First-principles data

formula	space group	system	method	result
Ge3Si7	R3m	+1.5% (0001) biaxial strain	LDA	E(ε) − E(0) 5.826 meV/atom; avg. in-plane stress (+ = tension) 2.929 GPa
Ta2CaO6	P4/mmm	-	MACE-MPA-0 (machine-learned potential)	c44 52.14 GPa; Poisson's ratio (Hill) 0.308; polycrystalline longitudinal sound velocity 6.823 km/s; transverse acoustic velocity vT in polycrystalline form 3.596 km/s; ΘD (elastic) 499.2 K